Simulation summary

r²SCAN + spin-orbit coupling predicts that holes in AgCuHgGeS4 (space group I-4) (remark: The undoped crystal's own electrons and holes change the coefficient by 10 μV/K or more up to 10¹⁸ per cm³ at 300 K, up to 10¹⁹ at 600 K and up to 10²⁰ at 900 K, and the second set's often at heavier doping and lower temperature too. Those values, of which some even have their sign reversed, hang on the gap, and on giving electrons and holes the same relaxation time. r2SCAN usually makes a gap too narrow. HSE06 gives these bands a gap of 1.03 eV) has a Seebeck coefficient S at T = 300 K and doping concentration 1e+18 cm⁻³ of 552 μV/K, a Seebeck coefficient S at T = 300 K and doping concentration 1e+19 cm⁻³ of 375 μV/K, a Seebeck coefficient S at T = 300 K and doping concentration 1e+20 cm⁻³ of 206 μV/K and a Seebeck coefficient S at T = 300 K and doping concentration 1e+21 cm⁻³ of 81 μV/K.
HSE06 + spin-orbit coupling gives holes in Li3SbO4 (space group P2/c) a Seebeck coefficient S at T = 300 K and doping concentration 1e+18 cm⁻³ of 710 μV/K, a Seebeck coefficient S at T = 300 K and doping concentration 1e+19 cm⁻³ of 512 μV/K, a Seebeck coefficient S at T = 300 K and doping concentration 1e+20 cm⁻³ of 318 μV/K and a Seebeck coefficient S at T = 300 K and doping concentration 1e+21 cm⁻³ of 151 μV/K.
HSE06 + spin-orbit coupling predicts that electrons in Cs3HSe2O8 phase III has a Seebeck coefficient S at T = 300 K and doping concentration 1e+18 cm⁻³ of -405 μV/K, a Seebeck coefficient S at T = 300 K and doping concentration 1e+19 cm⁻³ of -215 μV/K and a Seebeck coefficient S at T = 300 K and doping concentration 1e+20 cm⁻³ of -70 μV/K.
HSE06 + spin-orbit coupling gives holes in SnB4O7 (space group Pmn21) a Seebeck coefficient S at T = 300 K and doping concentration 1e+18 cm⁻³ of 555 μV/K, a Seebeck coefficient S at T = 300 K and doping concentration 1e+19 cm⁻³ of 358 μV/K, a Seebeck coefficient S at T = 300 K and doping concentration 1e+20 cm⁻³ of 177 μV/K and a Seebeck coefficient S at T = 300 K and doping concentration 1e+21 cm⁻³ of 61 μV/K.